Simulation summary

harmonic transition-state theory on rev-vdW-DF2 run on reaction RhCp(CO)2* → Rh(CO)2* + (Cp)* on Si-terminated MnP-type RhSi(011) (axes b < a < c) (remark: this method missed its lab check on barriers; the saddle is mainly another motion than the bond's breaking) finished: base-10 logarithm of the forward reaction rate constant in s⁻¹ at 200 °C = 8.8, base-10 logarithm of the forward reaction rate constant in s⁻¹ at 300 °C = 9.3, base-10 logarithm of the forward reaction rate constant in s⁻¹ at 400 °C = 9.7, log₁₀(k_−1/s⁻¹), reverse step, per site with θ = 1 for each reacting adsorbate, T = 300 °C = -0.2, common logarithm of the reaction probability per molecule striking the surface from the gas at 300 °C = 0.0
harmonic transition-state theory on rev-vdW-DF2 run on CHNHC(ads) → CHNC(ads) + H(ads) on the Ru(10-11) surface (remark: this method missed its lab check on barriers) finished: base-10 logarithm of the forward reaction rate constant in s⁻¹ at 200 °C = 3.5, base-10 logarithm of the forward reaction rate constant in s⁻¹ at 300 °C = 5.2, base-10 logarithm of the forward reaction rate constant in s⁻¹ at 400 °C = 6.5, log₁₀(k_−1/s⁻¹), reverse step, per site with θ = 1 for each reacting adsorbate, T = 300 °C = 3.0
harmonic transition-state theory on RPBE//rev-vdW-DF2 run on loss of one I atom from adsorbed SiFI to the surface, forming SiF* and I*, on Si-terminated TaSi2(10-12) finished: base-10 logarithm of the forward reaction rate constant in s⁻¹ at 200 °C = 11.1, base-10 logarithm of the forward reaction rate constant in s⁻¹ at 300 °C = 11.4, base-10 logarithm of the forward reaction rate constant in s⁻¹ at 400 °C = 11.6
harmonic transition-state theory on rev-vdW-DF2 run on surface reaction SiI3N(C(CH3)(NCH(CH3)2))(CH(CH3)2)(ads) → iPr-amd(ads) + SiI3(ads) on NiSi2(111) with Si termination, iPr-amd: N,N'-diisopropylacetamidinate (remark: this method missed its lab check on barriers; a lower, chelated state may have been missed) finished: base-10 logarithm of the forward reaction rate constant in s⁻¹ at 200 °C = -4.4, base-10 logarithm of the forward reaction rate constant in s⁻¹ at 300 °C = -1.5, base-10 logarithm of the forward reaction rate constant in s⁻¹ at 400 °C = 0.6
harmonic transition-state theory on RPBE//rev-vdW-DF2 run on CH3CH(CH2)NCHCHNCH(CH3)CH3* ⟶ CH3CH(CH3)NCHCHNC(CH2)CH3* + H* at the Ni-terminated (100) facet of δ-phase Ni2Si (lattice constants b < a < c) finished: base-10 logarithm of the forward reaction rate constant in s⁻¹ at 200 °C = 2.4, base-10 logarithm of the forward reaction rate constant in s⁻¹ at 300 °C = 4.1, base-10 logarithm of the forward reaction rate constant in s⁻¹ at 400 °C = 5.4, log₁₀(k_−1/s⁻¹), reverse step, per site with θ = 1 for each reacting adsorbate, T = 300 °C = 3.5
harmonic transition-state theory on r²SCAN+rVV10//rev-vdW-DF2 run on reaction Ni(tmeda)* → Ni* + tmeda* on Ni(111), tmeda: tetramethylethylenediamine (remark: the same calculation in rev-vdW-DF2 missed its lab check on barriers; DFT didn't follow the whole path) finished: base-10 logarithm of the forward reaction rate constant in s⁻¹ at 200 °C = -3.6, base-10 logarithm of the forward reaction rate constant in s⁻¹ at 300 °C = -0.7, base-10 logarithm of the forward reaction rate constant in s⁻¹ at 400 °C = 1.3, log₁₀(k_−1/s⁻¹), reverse step, per site with θ = 1 for each reacting adsorbate, T = 300 °C = 8.0
harmonic transition-state theory on rev-vdW-DF2 run on reaction Rh(EtCp)(chd)* + O* → Rh(cyclo[C(CHCH3)CHCHCHCH])(chd)* + OH* on Rh(111), chd: 1,3-cyclohexadiene (remark: this method missed its lab check on barriers) finished: log10 of the forward rate constant in site⁻¹ s⁻¹ at 200 °C and unit coverages = 3.2, log10 of the forward rate constant in site⁻¹ s⁻¹ at 300 °C and unit coverages = 4.9, log10 of the forward rate constant in site⁻¹ s⁻¹ at 400 °C and unit coverages = 6.2, log₁₀(k_−1/s⁻¹), reverse step, per site with θ = 1 for each reacting adsorbate, T = 300 °C = -10.4
harmonic transition-state theory on RPBE//rev-vdW-DF2 run on the reaction CHCO* → CHC* + O* on Cu(111) finished: base-10 logarithm of the forward reaction rate constant in s⁻¹ at 200 °C = -16.5, base-10 logarithm of the forward reaction rate constant in s⁻¹ at 300 °C = -11.6, base-10 logarithm of the forward reaction rate constant in s⁻¹ at 400 °C = -8.1, log₁₀(k_−1/s⁻¹), reverse step, per site with θ = 1 for each reacting adsorbate, T = 300 °C = 1.5
harmonic transition-state theory on r²SCAN+rVV10//rev-vdW-DF2 run on the reaction MoOCl* → MoO* + Cl* on Si-terminated tetragonal MoSi2(112) (remark: the same calculation in rev-vdW-DF2 missed its lab check on barriers) finished: base-10 logarithm of the forward reaction rate constant in s⁻¹ at 200 °C = 3.5, base-10 logarithm of the forward reaction rate constant in s⁻¹ at 300 °C = 5.1, base-10 logarithm of the forward reaction rate constant in s⁻¹ at 400 °C = 6.2, log₁₀(k_−1/s⁻¹), reverse step, per site with θ = 1 for each reacting adsorbate, T = 300 °C = 6.5
harmonic transition-state theory on RPBE//rev-vdW-DF2 run on CH2CHO(ads) → CH2CO(ads) + H(ads) on the Mo(110) surface finished: base-10 logarithm of the forward reaction rate constant in s⁻¹ at 200 °C = 8.4, base-10 logarithm of the forward reaction rate constant in s⁻¹ at 300 °C = 9.3, base-10 logarithm of the forward reaction rate constant in s⁻¹ at 400 °C = 9.9, log₁₀(k_−1/s⁻¹), reverse step, per site with θ = 1 for each reacting adsorbate, T = 300 °C = 5.7
harmonic transition-state theory on rev-vdW-DF2 run on reaction Zn(C2H5)(acac)* → Zn(acac)* + C2H5* on Ir(111), acac: acetylacetonate (remark: this method missed its lab check on barriers) finished: base-10 logarithm of the forward reaction rate constant in s⁻¹ at 200 °C = 12.6, base-10 logarithm of the forward reaction rate constant in s⁻¹ at 300 °C = 12.8, base-10 logarithm of the forward reaction rate constant in s⁻¹ at 400 °C = 12.9, log₁₀(k_−1/s⁻¹), reverse step, per site with θ = 1 for each reacting adsorbate, T = 300 °C = 10.1, common logarithm of the reaction probability per molecule striking the surface from the gas at 300 °C = 0.0
harmonic transition-state theory on rev-vdW-DF2 run on *WOI3 → *WOI2 + *I on t-WSi2(112) (tetragonal phase, Si-terminated) (remark: this method missed its lab check on barriers; the surface itself rearranges) finished: base-10 logarithm of the forward reaction rate constant in s⁻¹ at 200 °C = 12.2, base-10 logarithm of the forward reaction rate constant in s⁻¹ at 300 °C = 12.2, base-10 logarithm of the forward reaction rate constant in s⁻¹ at 400 °C = 12.3, log₁₀(k_−1/s⁻¹), reverse step, per site with θ = 1 for each reacting adsorbate, T = 300 °C = 6.8
harmonic transition-state theory on RPBE//rev-vdW-DF2 run on decomposition of adsorbed Ti(NH2)(HF)F3 to adsorbed Ti(NH2)F3 and adsorbed HF on N/Ti-terminated TiN(100) (remark: freeing the products takes more than this barrier; a reactant or product has no intact minimum) finished: base-10 logarithm of the forward reaction rate constant in s⁻¹ at 200 °C = 12.4, base-10 logarithm of the forward reaction rate constant in s⁻¹ at 300 °C = 12.5, base-10 logarithm of the forward reaction rate constant in s⁻¹ at 400 °C = 12.5
harmonic transition-state theory on rev-vdW-DF2 run on dissociation of adsorbed CH3CC into adsorbed CH2CC and H on the Ni/Si-terminated NiSi(111) surface (remark: this method missed its lab check on barriers) finished: base-10 logarithm of the forward reaction rate constant in s⁻¹ at 200 °C = 6.9, base-10 logarithm of the forward reaction rate constant in s⁻¹ at 300 °C = 7.9, base-10 logarithm of the forward reaction rate constant in s⁻¹ at 400 °C = 8.7, log₁₀(k_−1/s⁻¹), reverse step, per site with θ = 1 for each reacting adsorbate, T = 300 °C = 5.2
harmonic transition-state theory on RPBE//rev-vdW-DF2 run on loss of one Cl atom from adsorbed Al(CH3)ClI to the surface, forming Al(CH3)I* and Cl*, on Al-terminated Al3Ta(110) (remark: no saddle was found on the path) finished: base-10 logarithm of the forward reaction rate constant in s⁻¹ at 200 °C = 9.9, base-10 logarithm of the forward reaction rate constant in s⁻¹ at 300 °C = 10.6, base-10 logarithm of the forward reaction rate constant in s⁻¹ at 400 °C = 11.1, common logarithm of the reaction probability per molecule striking the surface from the gas at 300 °C = 0.0
harmonic transition-state theory on RPBE//rev-vdW-DF2 run on the reaction Al(CH3)* → Al* + CH3* on W(110) (remark: no saddle, as the path falls straight to the products) finished: base-10 logarithm of the forward reaction rate constant in s⁻¹ at 200 °C = 0.3, base-10 logarithm of the forward reaction rate constant in s⁻¹ at 300 °C = 2.2, base-10 logarithm of the forward reaction rate constant in s⁻¹ at 400 °C = 3.5, log₁₀(k_−1/s⁻¹), reverse step, per site with θ = 1 for each reacting adsorbate, T = 300 °C = 6.7